First-principles data

crystal	space group	case	functional	result
BaMg2P2	P-3m1	at 600 K	r2SCAN+rVV10	lattice thermal conductivity (a) 3.6 W/(m K); lattice thermal conductivity (b) 3.6 W/(m K); lattice thermal conductivity (c) 2.6 W/(m K)
perovskite potassium magnesium trifluoride	Pm3̄m, no. 221	T/K = 600	r2SCAN meta-GGA	lattice thermal conductivity 3.5 W/(m K); isotopically pure lattice thermal conductivity 3.5 W/(m K); lattice thermal conductivity in 100 nm grains 3.2 W/(m K); lattice thermal diffusivity 1.1 mm²/s; isochoric heat capacity 3.15 MJ/(m³ K); heat capacity weighted anharmonic linewidth percent of frequency 6.0